Calculated properties

YIrIn4Ga (space group P4/mmm) by r2SCAN meta-GGA → Ga-site Vzz 3.91 ×10²¹ V/m², EFG asymmetry parameter η at the Ga site 0.00, magnitude of the Ga quadrupole coupling constant 16.2 MHz, position of the highest-frequency peak in the gallium NQR spectrum 8.08 MHz
orthorhombic CuSnSbS₄ (space group Imma) by r2SCAN meta-GGA → Cu-site Vzz 1.31 ×10²¹ V/m², EFG asymmetry parameter η at the Cu site 0.80, magnitude of the Cu quadrupole coupling constant 6.98 MHz, position of the highest-frequency peak in the copper NQR spectrum 3.85 MHz, Sn-site Vzz -3.96 ×10²¹ V/m², EFG asymmetry parameter η at the Sn site 0.34
tetragonal V₃CrCo₁₂ (space group P4/mmm) by r2SCAN meta-GGA → Cr-site Vzz -0.01 ×10²¹ V/m²
orthorhombic Y₂CuGe (space group Amm2) by r2SCAN meta-GGA → Cu-site Vzz 2.88 ×10²¹ V/m², EFG asymmetry parameter η at the Cu site 0.53, magnitude of the Cu quadrupole coupling constant 15.3 MHz, position of the highest-frequency peak in the copper NQR spectrum 8.00 MHz, Ge-site Vzz -4.02 ×10²¹ V/m², EFG asymmetry parameter η at the Ge site 0.16
monoclinic Na₅Zr₂F₁₃ (space group C2/m) by r2SCAN meta-GGA → Zr-site Vzz -3.63 ×10²¹ V/m², EFG asymmetry parameter η at the Zr site 0.40, magnitude of the Zr quadrupole coupling constant 15.4 MHz, position of the highest-frequency peak in the zirconium NQR spectrum 4.50 MHz
rhombohedral Y₈BTe₄S₃ (space group R3̄m) by r²SCAN+rVV10 → B-site Vzz -0.06 ×10²¹ V/m², EFG asymmetry parameter η at the B site 0.00, magnitude of the B quadrupole coupling constant 0.057 MHz, position of the highest-frequency peak in the boron NQR spectrum 0.029 MHz, S-site Vzz -0.69 ×10²¹ V/m², EFG asymmetry parameter η at the S site 0.85
trigonal BaPbTeO₆ (space group P312) by r2SCAN meta-GGA → Te-site Vzz 1.74 ×10²¹ V/m², EFG asymmetry parameter η at the Te site 0.00, O-site Vzz 10.3 ×10²¹ V/m², EFG asymmetry parameter η at the O site 0.88, magnitude of the O quadrupole coupling constant 6.38 MHz, position of the highest-frequency peak in the oxygen NQR spectrum 1.72 MHz
cubic AlMo₄Se₈ (space group F4̄3m) by r2SCAN meta-GGA → Al-site Vzz 0.17 ×10²¹ V/m², EFG asymmetry parameter η at the Al site 0.34, magnitude of the Al quadrupole coupling constant 0.602 MHz, position of the highest-frequency peak in the aluminum NQR spectrum 0.177 MHz, Mo-site Vzz -2.42 ×10²¹ V/m², EFG asymmetry parameter η at the Mo site 0.67
trigonal KP₂TeO₈ (space group P3̄) by r2SCAN meta-GGA → K-site Vzz 2.55 ×10²¹ V/m², EFG asymmetry parameter η at the K site 0.00, magnitude of the K quadrupole coupling constant 3.72 MHz, position of the highest-frequency peak in the potassium NQR spectrum 1.86 MHz, P-site Vzz -5.25 ×10²¹ V/m², EFG asymmetry parameter η at the P site 0.00
orthorhombic BaCo₂Al₃ (space group Cmcm) by r2SCAN meta-GGA → Ba-site Vzz -14.6 ×10²¹ V/m², EFG asymmetry parameter η at the Ba site 0.36, magnitude of the Ba quadrupole coupling constant 83.4 MHz, position of the highest-frequency peak in the barium NQR spectrum 42.6 MHz, Co-site Vzz -1.88 ×10²¹ V/m², EFG asymmetry parameter η at the Co site 0.42
BaSrRhAs (space group Amm2) by r²SCAN+rVV10 → Ba-site Vzz 7.48 ×10²¹ V/m², EFG asymmetry parameter η at the Ba site 0.06, magnitude of the Ba quadrupole coupling constant 42.7 MHz, position of the highest-frequency peak in the barium NQR spectrum 21.4 MHz, Sr-site Vzz 5.11 ×10²¹ V/m², EFG asymmetry parameter η at the Sr site 0.53
La2Ni8RhAl (space group Cmmm) by r2SCAN meta-GGA → Al-site Vzz 2.74 ×10²¹ V/m², EFG asymmetry parameter η at the Al site 0.79, magnitude of the Al quadrupole coupling constant 9.70 MHz, position of the highest-frequency peak in the aluminum NQR spectrum 2.65 MHz
tetragonal Fe₂CuGa (space group I4/mmm) by r2SCAN meta-GGA → Fe-site Vzz 3.98 ×10²¹ V/m², EFG asymmetry parameter η at the Fe site 0.00, Cu-site Vzz -4.51 ×10²¹ V/m², EFG asymmetry parameter η at the Cu site 0.00, magnitude of the Cu quadrupole coupling constant 24.0 MHz, position of the highest-frequency peak in the copper NQR spectrum 12.0 MHz
rhombohedral LiCdTeI (space group R3m) by r²SCAN+rVV10 → Li-site Vzz -0.055 ×10²¹ V/m², EFG asymmetry parameter η at the Li site 0.00, magnitude of the Li quadrupole coupling constant 0.053 MHz, position of the highest-frequency peak in the lithium NQR spectrum 0.027 MHz, Cd-site Vzz 9.79 ×10²¹ V/m², EFG asymmetry parameter η at the Cd site 0.00
AlPO4-31 (space group R-3) by r2SCAN meta-GGA → Al-site Vzz 0.63 ×10²¹ V/m², EFG asymmetry parameter η at the Al site 0.55, magnitude of the Al quadrupole coupling constant 2.24 MHz, position of the highest-frequency peak in the aluminum NQR spectrum 0.639 MHz, P-site Vzz 1.04 ×10²¹ V/m², EFG asymmetry parameter η at the P site 0.53
Cu3MnS4 (space group Pmn21) by r2SCAN meta-GGA → Mn-site Vzz 2.13 ×10²¹ V/m², EFG asymmetry parameter η at the Mn site 0.41, magnitude of the Mn quadrupole coupling constant 17.0 MHz, position of the highest-frequency peak in the manganese NQR spectrum 4.94 MHz
tetragonal K₂CaThF₈ (space group I4̄m2) by r2SCAN meta-GGA → Ca-site Vzz -0.134 ×10²¹ V/m², EFG asymmetry parameter η at the Ca site 0.00, magnitude of the Ca quadrupole coupling constant 0.132 MHz, position of the highest-frequency peak in the calcium NQR spectrum 0.028 MHz, Th-site Vzz -3.64 ×10²¹ V/m², EFG asymmetry parameter η at the Th site 0.00
triclinic CsAg₂CrCl₈ (space group P1̄) by r²SCAN+U+rVV10 → Cr-site Vzz -1.82 ×10²¹ V/m², EFG asymmetry parameter η at the Cr site 0.35, magnitude of the Cr quadrupole coupling constant 6.60 MHz, position of the highest-frequency peak in the chromium NQR spectrum 3.37 MHz
monoclinic Ca₆Ga₂O (space group P2₁/c) by r2SCAN meta-GGA → Ga-site Vzz -2.39 ×10²¹ V/m², EFG asymmetry parameter η at the Ga site 0.86, magnitude of the Ga quadrupole coupling constant 9.87 MHz, position of the highest-frequency peak in the gallium NQR spectrum 5.51 MHz, O-site Vzz -0.48 ×10²¹ V/m², EFG asymmetry parameter η at the O site 0.67
La2SnBr8 (space group C2/m) by r²SCAN+rVV10 → La-site Vzz -6.26 ×10²¹ V/m², EFG asymmetry parameter η at the La site 0.46, magnitude of the La quadrupole coupling constant 31.2 MHz, position of the highest-frequency peak in the lanthanum NQR spectrum 6.54 MHz, Sn-site Vzz 6.13 ×10²¹ V/m², EFG asymmetry parameter η at the Sn site 0.17
cubic Cr₃B₇O₁₃I (space group F4̄3c) by r²SCAN+U → Cr-site Vzz -5.43 ×10²¹ V/m², EFG asymmetry parameter η at the Cr site 0.00, magnitude of the Cr quadrupole coupling constant 19.7 MHz, position of the highest-frequency peak in the chromium NQR spectrum 9.84 MHz, I-site Vzz -0.80 ×10²¹ V/m², EFG asymmetry parameter η at the I site 0.00
rhombohedral Li₃YS₃ (space group R3̄) by r2SCAN meta-GGA → Li-site Vzz -0.039 ×10²¹ V/m², EFG asymmetry parameter η at the Li site 0.50, magnitude of the Li quadrupole coupling constant 0.038 MHz, position of the highest-frequency peak in the lithium NQR spectrum 0.020 MHz, Y-site Vzz -1.06 ×10²¹ V/m², EFG asymmetry parameter η at the Y site 0.00
rhombohedral B₃N₃H₃F₃ (space group R3̄c) by r²SCAN+rVV10 → F-site Vzz 14.0 ×10²¹ V/m², EFG asymmetry parameter η at the F site 0.47
monoclinic CsRb₂AsCl₆ (space group P2₁/c) by r²SCAN+rVV10 → Cs-site Vzz 5.63 ×10²¹ V/m², EFG asymmetry parameter η at the Cs site 0.90, magnitude of the Cs quadrupole coupling constant 0.467 MHz, position of the highest-frequency peak in the cesium NQR spectrum 0.091 MHz, Rb-site Vzz 3.19 ×10²¹ V/m², EFG asymmetry parameter η at the Rb site 0.49